DFT results

rev-vdW-DF2 predicts that the reaction Sc(N(CH3)2)* → Sc(CH3NCH2)* + H* on Al/Sc-terminated Al3Sc(111) (remark: this method missed its lab check) has an intrinsic activation energy of the surface step, from the adsorbed reactant of 0.90 eV.
PBE0-D3(BJ)//ωB97X-D3(BJ) gives the gas-phase dissociative ionization e⁻ + SiCl3(acac) → SiCl2(acac) + Cl⁺ + 2 e⁻ (acac: acetylacetonato) (remark: not checked against measurements) a thermodynamic threshold (T = 0 K) of 15.81 eV.
HSE06 predicts that Sb on P's site in free-standing monolayer phosphorene has a favoured charge state q for EF in the middle of the gap of 0.00 e and an exclusively stable charge state of 0.00 e.
r²SCAN+rVV10 predicts that a free-standing (001) film of 6 cation layers cut from polar orthorhombic (Pca21) HfO2 (polar axis c, with 1 × (NH2⁻ added on the positive face and H⁺ added on the negative face) per 26 Å² cell) (remark: not checked against measurements) has a surface formation energy (mean of both faces, relative to the crystal and free NH3 at 0 K) of 1.72 J/m2, a ΔE vs. bulk m-phase (P21/c) and free NH3 at 0 K of 513.1 meV per cation and a ΔE_bulk of the parent phase relative to the m-phase (P21/c) of 44.8 meV per cation.